Al4Ga2Pt3 in P-3m1 | r2SCAN meta-GGA | mass per unit volume: 8.93 g/cm^3 | ΔE vs. competing phases: 14 meV per atom | atomization energy per atom: 4.98 eV per atom | density of states at the Fermi energy: 0.36 per eV per atom
AcBrF2 in R-3m | r²SCAN+rVV10 | mass per unit volume: 6.60 g/cm^3 | ΔE vs. competing phases: -12 meV per atom | atomization energy per atom: 5.67 eV per atom
K2GeTe3 in P-1 | r²SCAN+rVV10 | mass per unit volume: 3.96 g/cm^3 | ΔE vs. competing phases: 22 meV per atom | atomization energy per atom: 2.97 eV per atom
Ga2BeI4 in P1 | r²SCAN+rVV10 | mass per unit volume: 4.19 g/cm^3 | atomization energy per atom: 2.62 eV per atom
Cs2SnH2Cl4 in C2/m | r2SCAN meta-GGA | mass per unit volume: 3.25 g/cm^3 | ΔE vs. competing phases: 81 meV per atom | atomization energy per atom: 2.95 eV per atom
KCu2TaSe4 in Ama2 | r²SCAN+rVV10 | mass per unit volume: 5.44 g/cm^3 | ΔE vs. competing phases: -2 meV per atom | atomization energy per atom: 4.37 eV per atom
ScCuCl4 in P2/c | r²SCAN+D4 | mass per unit volume: 3.01 g/cm^3
Li2Na3Ge2S5 in P-1 | r2SCAN meta-GGA | mass per unit volume: 2.54 g/cm^3 | ΔE vs. competing phases: 11 meV per atom | atomization energy per atom: 3.51 eV per atom
ZrNaSe2 in R-3m | r2SCAN meta-GGA | mass per unit volume: 5.01 g/cm^3 | ΔE vs. competing phases: 14 meV per atom | atomization energy per atom: 4.49 eV per atom | density of states at the Fermi energy: 0.43 per eV per atom
CaSc2O4 in Fd-3m | r2SCAN meta-GGA | mass per unit volume: 3.46 g/cm^3 | ΔE vs. competing phases: 25 meV per atom | atomization energy per atom: 6.74 eV per atom [experiment: CaSc2O4 (Pnma): density = 3.89 g/cm³]
Au4Ca4Li4K7 in I4/mmm | r2SCAN meta-GGA | mass per unit volume: 2.78 g/cm^3 | ΔE vs. competing phases: 43 meV per atom | atomization energy per atom: 2.16 eV per atom | density of states at the Fermi energy: 0.56 per eV per atom
AgBaO2 in Cmcm | r²SCAN+rVV10 | mass per unit volume: 6.48 g/cm^3 | ΔE vs. competing phases: 65 meV per atom | atomization energy per atom: 4.38 eV per atom | density of states at the Fermi energy: 0.16 per eV per atom
Os3HgO9 in P-3m1 | r2SCAN meta-GGA | mass per unit volume: 9.26 g/cm^3 | ΔE vs. competing phases: 137 meV per atom | atomization energy per atom: 4.74 eV per atom | density of states at the Fermi energy: 0.48 per eV per atom
ThAsF in P4/nmm | r2SCAN meta-GGA | mass per unit volume: 9.06 g/cm^3 | atomization energy per atom: 5.88 eV per atom | density of states at the Fermi energy: 0.056 per eV per atom
Tl2SiSe3 in P-1 | r²SCAN+rVV10 | mass per unit volume: 6.53 g/cm^3 | ΔE vs. competing phases: -7 meV per atom | atomization energy per atom: 3.49 eV per atom [experiment: density = 6.49 g/cm³ (triclinic, X-ray density)]
KLaF4 in P4/mmm | r2SCAN meta-GGA | mass per unit volume: 4.11 g/cm^3 | ΔE vs. competing phases: 19 meV per atom | atomization energy per atom: 5.39 eV per atom
ZnHoCsTe3 in Cmcm | r2SCAN meta-GGA | mass per unit volume: 5.64 g/cm^3 | ΔE vs. competing phases: -24 meV per atom [experiment: density = 5.847 g/cm³ (orthorhombic, 153 K, calculated from X-ray cell)]
ZrSrK2F8 in I4/mmm | r2SCAN meta-GGA | mass per unit volume: 3.65 g/cm^3 | ΔE vs. competing phases: 57 meV per atom | atomization energy per atom: 5.13 eV per atom
Ni2SrKP2 in P-3m1 | r2SCAN meta-GGA | mass per unit volume: 4.09 g/cm^3 | ΔE vs. competing phases: 124 meV per atom | atomization energy per atom: 3.78 eV per atom | density of states at the Fermi energy: 0.67 per eV per atom
AlYbF5 in C2/c | r2SCAN meta-GGA | mass per unit volume: 5.17 g/cm^3 | ΔE vs. competing phases: 21 meV per atom | atomization energy per atom: 5.35 eV per atom
ThY2Se4 in Cmmm | r²SCAN+rVV10 | mass per unit volume: 6.37 g/cm^3 | ΔE vs. competing phases: 83 meV per atom | atomization energy per atom: 5.71 eV per atom | density of states at the Fermi energy: 0.42 per eV per atom
Li5P in R3m | r2SCAN meta-GGA | mass per unit volume: 1.04 g/cm^3 | ΔE vs. competing phases: 79 meV per atom | atomization energy per atom: 2.33 eV per atom | density of states at the Fermi energy: 0.09 per eV per atom
Al3InAs4 in I-42m | r²SCAN+rVV10 | mass per unit volume: 4.30 g/cm^3 | ΔE vs. competing phases: 3 meV per atom | atomization energy per atom: 3.81 eV per atom
Sn3ZnCuP5 in P1 | r²SCAN+rVV10 | mass per unit volume: 4.74 g/cm^3 | ΔE vs. competing phases: 9 meV per atom | atomization energy per atom: 3.56 eV per atom
NiBa2Se in Cmcm | r2SCAN meta-GGA | mass per unit volume: 4.94 g/cm^3 | atomization energy per atom: 3.91 eV per atom | density of states at the Fermi energy: 0.473 per eV per atom
Ga2CdPt3 in P6/mmm | r2SCAN meta-GGA | mass per unit volume: 12.77 g/cm^3 | ΔE vs. competing phases: 12 meV per atom | atomization energy per atom: 4.56 eV per atom | density of states at the Fermi energy: 0.25 per eV per atom
YbGa2 in P6/mmm | r2SCAN meta-GGA | mass per unit volume: 8.47 g/cm^3 | ΔE vs. competing phases: 37 meV per atom | atomization energy per atom: 3.20 eV per atom | density of states at the Fermi energy: 0.67 per eV per atom
RuReTiSb in P4/nmm | r²SCAN+rVV10 | mass per unit volume: 12.28 g/cm^3 | ΔE vs. competing phases: 158 meV per atom | atomization energy per atom: 5.87 eV per atom | density of states at the Fermi energy: 0.06 per eV per atom
SnCd2Rb2Sb in P4mm | r2SCAN meta-GGA | mass per unit volume: 5.11 g/cm^3 | ΔE vs. competing phases: 43 meV per atom | atomization energy per atom: 1.92 eV per atom | density of states at the Fermi energy: 0.20 per eV per atom
NiLiN in P-6m2 | r²SCAN+rVV10 | mass per unit volume: 3.55 g/cm^3 | atomization energy per atom: 3.85 eV per atom
AlKGe in P4/nmm | r²SCAN+rVV10 | mass per unit volume: 3.09 g/cm^3 | ΔE vs. competing phases: -89 meV per atom | atomization energy per atom: 3.19 eV per atom | density of states at the Fermi energy: 0.14 per eV per atom
VZrNiN2 in I4mm | r2SCAN meta-GGA | mass per unit volume: 6.86 g/cm^3 | ΔE vs. competing phases: 180 meV per atom | atomization energy per atom: 6.06 eV per atom | density of states at the Fermi energy: 0.49 per eV per atom